First-principles data

r2SCAN predicts that the (100) surface plane of Hf2CrSi2 in P4/mbm, tetragonal (6.4 Å thick) (remark: doubtful: it includes the strain energy of another functional's geometry) has a surface energy of 2.2 J/m². PET-OMAD-S (machine-learned potential) predicts that Ti3Mo5 in Im-3m, cubic has an energy of formation of -0.1 eV per atom. HISS predicts that a film, in (100) orientation, of Co2PtSi2 (~13 Å thick, indexed on the ordered crystal's axes, outermost Co replaced by Ru) has a calculated band gap of 0.0 eV. HSE06 gives SrYO4 in C2/m (remark: doubtful: it relaxed to a cell whose proportions differ from the given one's by over 8%) an energy of formation of -2.3 eV per atom. PBEsol predicts that MnCo4Ru in Amm2, orthorhombic (remark: doubtful) has a mean distance from Co to its 12 nearest neighbours of 2.465 Å. r2SCAN+rVV10 predicts that neutral interstitial carbon (C_i) in MoCo2Al in P4/mmm, tetragonal (32-atom simulation cell) has a density of states within about 0.4 eV of the Fermi level of 0.599 states/eV per atom. r2SCAN gives MgTiNi2Sb2 in I-42d, tetragonal a lattice constant a of 5.952 Å and a lattice constant c of 11.93 Å. HSE06 gives the (100) surface plane of Ag2HgGeSe4 in I-42m, tetragonal (8.8 Å thick) a calculated band gap of 1.1 eV. PBEsol gives the (11-20) surface plane of RbAmO2F2 in R-3m, rhombohedral (8.5 Å thick) a surface energy of 0.4 J/m². HSE06 predicts that Ba3Pd2Ga2 in Immm, orthorhombic has a density of states within about 0.2 eV of the Fermi level of 0.457 states/eV per atom. HSE06 predicts that substitutional nitrogen on the oxygen site (NO) (5-fold site) in Ca6TiO8 in Fm-3m, cubic (12.5% N doping) (remark: doubtful: two programs disagree under PBEsol) has a largest spin moment on one atom of 0.514 μB. HSE06 gives ScIn3Al4N8 in C2, monoclinic a calculated widest gap near the Fermi level of 3.013 eV and a calculated gap between filled and empty levels of 3.013 eV. r2SCAN predicts that FeCo5Al4 in P4/mmm, tetragonal has a calculated band gap of 0.0 eV. r2SCAN+SOC predicts that P substituting for Bi in LaYBi2 in R-3m (1 in 14) has a density of states within about 0.4 eV of the Fermi level of 0.185 states/eV per atom. vdW-DF3-opt1 gives neutral scandium on the magnesium site (ScMg) in MgScPd6 in P4/mmm, tetragonal (32-atom simulation cell) a density of states within about 0.4 eV of the Fermi level of 0.792 states/eV per atom. WC gives ruthenium dinitride in Pnnm, orthorhombic a density of states within about 0.4 eV of the Fermi level of 0.516 states/eV per atom.